Simulation summary

PET-OMAD-S (machine-learned potential) gives monoclinic AlInB3N5 in Cm, no. 8 a mean atomic volume of 8.2 Å³ per atom.
PBE+D3 gives a cubic KTl2Bi(110) slab in Fm-3m, no. 225 (5.8-Å-thick slab) (remark: doubtful) a near-Fermi-level density of states (DOS, window half-width ≈ 0.2 eV) of 0.227 states/eV per atom.
DFT (PBE) predicts that a monoclinic MgCu2SnSe4(100) slab in C2/m, no. 12 (12.6-Å-thick slab) has an avg. NN distance r_NN of 2.517 angstrom, a film thickness t from the outermost nuclear positions of 9.988 angstrom and a shortest interatomic contact of 2.334 angstrom.
HSE06@PBE predicts that the (100) surface of SrAgSeF in P4/nmm (6.3 Å film) has an electron affinity χ of 2.89 eV.